{"compound": "a-HfO₂ with a surface OH coverage of 6.7 per nm²", "system": "reaction [C4H9O3P]H* + MoCl5 → [C4H9O3P]MoCl4* + HCl at a full inhibitor layer of butylphosphonic acid (bound by BuPO3H2 + OH* → PC4H10O3* + H2O; 3.3 per nm²), less one molecule per cell,, 1.19 nm² of surface per supercell", "method": "rev-vdW-DF2//r2SCAN+rVV10", "remark": "not checked against measurements; one patch of a glass that a learned potential made", "reaction energy including product desorption, relative to the separated reactants [eV]": -0.08}
{"compound": "WSi₂", "space_group": "#139", "system": "cobalt diffusion via vacancies, substituting for Si, as a complex with a vacant Si site", "method": "r2SCAN", "remark": "this method missed its lab check; may not be converged with the cell's size; the lone guest isn't fully relaxed", "activation energy of diffusion at a fixed vacancy concentration [eV]": 0.62}
{"compound": "the gas-phase ion-pair formation e⁻ + TiCl3(OH) → TiCl2(OH)⁺ + Cl⁻ + e⁻", "method": "B2GP-PLYP-D3(BJ)//ωB97X-D3(BJ)", "remark": "not checked against measurements", "E_th (thermochemical, 0 K) [eV]": 8.87}
{"compound": "clean (-111) surface of monoclinic ZrO₂", "system": "ordered monolayer of the thiol C6H6S (R-SH → RS* + H*, R = phenyl, H* on a surface anion), molecular coverage 4.51 nm⁻², 2 per periodic cell", "method": "r2SCAN+rVV10 on rev-vdW-DF2 geometries", "remark": "not checked against measurements; protons moved, so the layer isn't quite the equation's product", "per-molecule reaction energy ΔE_r (from the uncoated surface and gaseous reactant, ΔE_r < 0 favorable) [eV]": -1.44}
{"compound": "first-order saddle point on the gas-phase protolysis pathway from TiI₄ + HCl to TiClI₃ + HI", "system": "reaction path with spin multiplicity 1", "method": "ωB97X-D3(BJ)", "imaginary-mode wavenumber (magnitude) [cm-1]": 627, "Σq_Hirshfeld (atoms of reactant 1) [e]": 0.01}
{"compound": "the reaction MoO(Cp)* → MoO* + (Cp)* on Mo(321)", "method": "optB88-vdW//rev-vdW-DF2", "remark": "this method puts whole depositions too far uphill", "reaction energy with each species adsorbed separately [eV]": -0.46}
{"compound": "Mn(CO) + Br⁺ + 2e⁻ channel in the electron ionization of gas-phase MnBr(CO)", "method": "CCSD(T)//ωB97X-D3(BJ)", "remark": "not checked against measurements; spin-contaminated; a ligand is only loosely held, with no true bond", "E_th (thermochemical, 0 K) [eV]": 14.92}
{"compound": "Al at the Σ5 (210)[001] symmetric tilt grain boundary in fcc Cu", "system": "1.17 solute atoms per nm²", "method": "r2SCAN", "remark": "this method missed its lab check", "strongest-binding-site segregation energy, relative to the most stable site in bulk Cu (negative if bound) [eV]": -0.16}
{"compound": "θ-Al₂O₃", "system": "nitrogen incorporated on the oxygen sublattice complexed with fluorine incorporated on the oxygen sublattice, minimum-energy configuration at every charge state", "method": "DD-r2SCAN", "remark": "not checked against measurements", "relaxation volume of the defect with charge -2, electron chemical potential at the VBM [Å3]": 9.4, "V_rel (q = -2, E_F = CBM) [Å3]": -5.0, "∂E^f/∂ε_biax, (001) plane, tensile ε > 0, q = -2, E_F = VBM [meV/%]": -217, "formation energy change per unit tensile strain under [100] uniaxial stress, q = -2, E_F at the valence band maximum [meV/%]": -66}
{"compound": "Si0.5Ge0.5(100)-(2×1), with one H on each dimer atom", "system": "etch step Cl2(g) → Cl (on a further Ge) + Cl (on a further Si), with the surface's Si-Ge parted (the first reaction of Cl2 near the Si-Ge dimer bond of (*Ge)2(*GeH)SiH), at a site where one Ge atom starts bonded to H at 1.54, Si at 2.40, Si at 2.41, Si at 2.44 Å, 1.22 nm² cell", "method": "rev-vdW-DF2//r2SCAN+rVV10", "remark": "r2SCAN+rVV10 missed its lab check on barriers; another bond may react more easily; one random arrangement of the alloy", "activation barrier relative to the adsorbed state [eV]": 0.18, "transition-state energy relative to the separated reactants [eV]": -0.08, "activation energy of the reverse reaction [eV]": 2.96, "overall energy barrier (largest energy rise from any state to any later state) [eV]": 0.18}
{"compound": "the gas-phase dissociation ZrCl3I → ZrCl3 + I", "method": "CCSD(T)//ωB97X-D3(BJ)", "remark": "not checked against measurements", "D_0 [eV]": 3.36}
{"compound": "isolated neutral N–Bi atom pair", "system": "lowest-energy electronic solution found, vs. two non-interacting atoms", "method": "scalar-relativistic LDA", "remark": "not checked against measurements; lacks spin-orbit coupling, which matters here", "interaction energy ΔE_int at 1.4 Å [eV]": 5.700, "interaction energy ΔE_int at 1.5 Å [eV]": 0.791, "interaction energy ΔE_int at 1.6 Å [eV]": -2.110, "interaction energy ΔE_int at 1.8 Å [eV]": -4.424, "interaction energy ΔE_int at 2 Å [eV]": -4.445}
{"compound": "EtCpH adsorbed on Si-terminated CoSi2(111)", "system": "EtCpH: 1-ethylcyclopentadiene", "method": "rev-vdW-DF2", "ΔE_ZPE,ads [eV]": 0.04, "adsorbate net charge from Bader charge analysis [e]": -1.18, "ΔWF on adsorption, 1.12 nm² per adsorbate [eV]": -0.77, "harmonic ν_max of the adsorbate [cm-1]": 3059}
{"compound": "a-TiO₂ with a surface OH coverage of 4.1 per nm²", "system": "reaction C4H9S* + H2 → BuSH + H* at a full inhibitor layer of butanethiol (bound by BuSH + OH* → C4H9S* + H2O; 2.7 per nm²), 10 Pa gas pressure, 1.46 nm² cell", "method": "transition-state theory on r2SCAN+rVV10", "remark": "this method missed its lab check on layers' densities and losses; one patch of a glass that a learned potential made; the loss may only thin the layer", "base-10 logarithm of the per-site net rate in s⁻¹ at 150 °C, assuming no competing reactions": -13.1, "base-10 logarithm of the per-site net rate in s⁻¹ at 250 °C, assuming no competing reactions": -9.1, "base-10 logarithm of the per-site net rate in s⁻¹ at 350 °C, assuming no competing reactions": -6.5, "base-10 logarithm of the per-site net rate in s⁻¹ at 450 °C, assuming no competing reactions": -4.7}
{"compound": "amorphous SiOₓ with x = 1.75 (modelled as Si40O70)", "system": "one Ar atom, at one cell's lowest site, centred 3.38 Å from the nearest atom of the undisturbed glass, closest contact Ar to O 3.41 Å", "method": "PBE0-D3(BJ) on r2SCAN+rVV10 geometries", "remark": "not checked against measurements; the glass is a bond-switching model", "solution energy E_sol (gas-phase reference, negative = bound) [eV]": -0.26}
{"compound": "(101)-oriented α-cristobalite SiO₂ with a single-silanol surface concentration of 4.9 × 10¹⁴ cm⁻²", "system": "O atom (in a molecule with no bond to the surface; bonded to C and Si; accepting an H bond from O; one of 3 alike) of intact adsorbed SiPh(OMe)3, surface concentration Γ = 0.61 nm⁻²", "method": "HSE06 ΔSCF on r2SCAN+rVV10 geometries", "remark": "its lab check passed, but had no case like this", "O 1s core ionization energy (relative to the vacuum level of the surface with no adsorbate, calibrated using one experimental peak) [eV]": 538.56, "O 1s binding energy shift relative to the substrate peak [eV]": 0.61}
{"compound": "β-Ga₂O₃ (space group C2/m) doped with 9.5×10²⁰ cm⁻³ In substituting for 2.5% of the Ga", "system": "neutral impurity under periodic boundary conditions, site surrounded by 6 O, cell held at the undoped r2SCAN lattice, without spin-orbit coupling", "method": "HSE06 on r2SCAN geometries", "remark": "this method missed its lab check", "calculated dopant-induced band-gap change ΔE_g between host-derived band edges [eV]": 0.015}
{"compound": "gaseous AlCl2(StBu)", "system": "name: (tert-butanethiolato)dichloroaluminium", "method": "binary-encounter-Bethe (BEB) theory on Hartree-Fock orbitals with an ωB97M-V threshold", "remark": "not checked against measurements", "total ionisation cross section σ_ion for 70 eV electrons [Å²]": 22.1, "total ionisation cross section σ_ion for 100 eV electrons [Å²]": 21.3, "total ionisation cross section σ_ion for 200 eV electrons [Å²]": 16.5, "total ionisation cross section σ_ion for 500 eV electrons [Å²]": 9.49, "total ionisation cross section σ_ion for 1000 eV electrons [Å²]": 5.70}
{"compound": "H-covered Si(001)-2×1", "system": "band of the Ge-H stretch of GeH bonded to Ge and two Si (2 modes per cell) at the reacting site after the step H* + H* → H2(g) (with one atom from each of two neighbouring top atoms that aren't dimerised (GeH-H and GeH-H); each site atom also has an outer H), 2.4 nm² cell", "method": "rev-vdW-DF2", "remark": "the product may have lower forms", "harmonic band position averaged over modes with intensities as weights [cm-1]": 1982}
{"compound": "the reaction cyclo[CCH(O)CH2CH2CHCH]* → cyclo[CCH(O)CH2CHCHCH]* + H* on Ru(10-11)", "method": "r2SCAN+rVV10//rev-vdW-DF2", "remark": "the same calculation in rev-vdW-DF2 missed its lab check", "E_a from the adsorbed reactant [eV]": 0.30}
{"compound": "wurtzite AlN with Dy on 8.33% of the cation sites", "system": "stress-free, one quasi-random Al44Dy4N48 cell", "method": "r2SCAN+rVV10", "theoretical density [g/cm³]": 3.982, "effective frequency of polar phonons polarized perpendicular to c [cm-1]": 638, "effective polar optical phonon frequency parallel to the c axis [cm-1]": 571}
{"compound": "polar orthorhombic (Pca21) Hf0.25Zr0.75O2 with Ge on 6.25% of the cation sites", "system": "stress-free, one quasi-random Zr23Hf7Ge2O64 cell, uniform polarization reversal with oxygen crossing the cation planes, through Pbcm", "method": "HSE06 on r2SCAN+rVV10 geometries", "remark": "not checked against measurements", "energy barrier for polarization reversal [meV per formula unit]": 189.6}
{"compound": "amorphous InGaZnO_x (In/Ga/Zn molar ratio 1/3/2)", "system": "Ga atom (neighbours O at 1.83, 1.89 and 1.93 Å; H at 1.55 Å; nearest metal Ga at 3.11 Å; 1.55 Å from the defect) at an O vacancy holding one H (charge -1; as H on metal; the missing O was bonded to 3 Ga; nearest metals Ga at 1.4 Å, In at 2.1 Å, Zn at 2.4 Å, Ga at 3.3 Å and Ga at 3.4 Å)", "method": "r2SCAN ΔSCF", "remark": "not checked against measurements; a learned potential made the glass; metals trap two of the electrons, and in HSE06 such forms are almost never as stable as charge +1; without the cell's charged background, about 0.2 eV higher per unit of positive charge", "Ga 2p XPS binding energy shift vs. the mean over Ga atoms in the defect-free film [eV]": -0.25}
{"compound": "beta-Si₃N₄", "system": "osmium incorporated on the silicon sublattice, total spin moment of 1 μB in the -3 charge state and 2 μB in the -4 charge state", "method": "r2SCAN + one-dimensional multiphonon theory with HSE06 coupling", "remark": "one charge is never the lowest (negative U); the spin is unsure; an unsure charge correction; the repulsion is overstated; such values missed their lab check badly, and real capture can be far faster", "direct multiphonon electron capture cross-section at 300 K, charge state -3 [cm²]": 9.7e-23}
{"compound": "an isolated pair of neutral Kr and Hg atoms", "system": "lowest electronic state found, head-on collision, by centre-of-mass energy", "method": "scalar-relativistic r2SCAN", "remark": "not checked against measurements", "turning-point distance for a collision energy of 1 eV [Å]": 2.569, "turning-point distance for a collision energy of 3 eV [Å]": 2.220, "turning-point distance for a collision energy of 10 eV [Å]": 1.844, "turning-point distance for a collision energy of 30 eV [Å]": 1.530, "turning-point distance for a collision energy of 100 eV [Å]": 1.216, "turning-point distance for a collision energy of 300 eV [Å]": 0.962}
{"compound": "surface reaction SiClCH₃(a) → CH₃(a) + SiCl(a) over Si-terminated IrSi(011) (axes b < a < c)", "method": "rev-vdW-DF2", "remark": "this method missed its lab check", "E_a from the adsorbed reactant [eV]": 0.97}
{"compound": "InGaZnO₄", "space_group": "#10", "system": "nitrogen incorporated on the oxygen sublattice complexed with lithium incorporated on the zinc sublattice, Ga and Zn ordered in rows, charge -1, spin 1/2, on the O site with 2 Ga and 2 Zn at a mean 2.03 Å, about Cs symmetry, nucleus: In with 6 O at 2.15 to 2.22 Å, 3.14 Å from the atom with the most spin", "method": "r2SCAN on HSE06 geometries", "C_Q(¹¹⁵In) [MHz]": 144, "net unpaired spin inside the atomic Voronoi polyhedron [electrons]": -0.001}
{"compound": "gas-phase reaction Hf(OMe)4(SMe2) → Hf(OMe)4 + Me2S", "method": "a collision-limit estimate on CCSD(T)//PBE0-D3(BJ)", "remark": "not checked against measurements; at the collision or kT/h limit", "log10 of the upper limit to the high-pressure-limit rate constant (s⁻¹) at 200 °C": 13.0}
{"compound": "HfPtSi", "space_group": "#62", "system": "after r2SCAN structural relaxation, unit cell with b < a < c", "method": "LAK + Boltzmann transport with a constant mean free path", "remark": "the same calculation in r2SCAN missed its lab check; its Fermi surface is small, so slight doping could change this greatly; the mean Hall coefficient's sign depends on the scattering that is assumed", "low-field Hall coefficient R_0 for H ∥ a at T = 295 K [×10⁻¹⁰ m³/C]": -77.7, "low-field Hall coefficient R_0 for H ∥ b at T = 295 K [×10⁻¹⁰ m³/C]": 88.1, "ordinary weak-field Hall coefficient at 295 K with the field along the c axis (negative for electron-like carriers) [×10⁻¹⁰ m³/C]": 86.0, "direction-averaged ordinary low-field Hall coefficient R_H at 295 K (negative for electrons) [×10⁻¹⁰ m³/C]": 32.1}
{"compound": "isolated neutral Cl–Pd atom pair", "system": "lowest-lying state found, unrestricted orbitals", "method": "scalar-relativistic r2SCAN", "net unpaired electron count at an internuclear distance of 0.6 Å": 1, "net unpaired electron count at an internuclear distance of 0.7 Å": 1, "net unpaired electron count at an internuclear distance of 0.8 Å": 1, "net unpaired electron count at an internuclear distance of 0.9 Å": 1, "net unpaired electron count at an internuclear distance of 1 Å": 1, "net unpaired electron count at an internuclear distance of 1.1 Å": 1}
{"compound": "clean Cu(111) vs. methylated amorphous SiO₂ as a proxy for SiOCH, with Si-CH₃ and OH densities of 2.8 and 1.4 nm⁻²", "system": "initial uptake of bis(cyclopentadienyl)cobalt after the inhibitor butanethiol (100 Pa; a layer with a one-molecule gap in each cell wherever it stays), P_prec = 10 Pa", "method": "transition-state theory on optB88-vdW//r2SCAN+rVV10 (no better than guessing on published processes)", "remark": "r2SCAN+rVV10 missed its lab check on sticking probabilities; first steps on ideal surfaces, not a film's selectivity; one patch of a glass that a learned potential made; the slab may have a lower form; this approach missed its lab check on selectivity; uptake on Cu(111) is rough", "decadic logarithm of the uptake rate ratio r(Cu(111))/r(SiOCH) at 150 °C": -12.9, "decadic logarithm of the uptake rate ratio r(Cu(111))/r(SiOCH) at 250 °C": -11.5}
{"compound": "4H-SiC(0001) surface functionalized with one OH at each top-layer Si site", "system": "surface O atom (bonded to H and Si; accepting an H bond from O, donating an H bond to O; level with the surface's top heavy atom; one of 12 alike)", "method": "PBEsol ΔSCF on r2SCAN+rVV10 geometries", "remark": "an idealized termination", "binding energy E_b of the oxygen 1s level with respect to the vacuum level on a scale anchored to one measured peak [eV]": 536.77}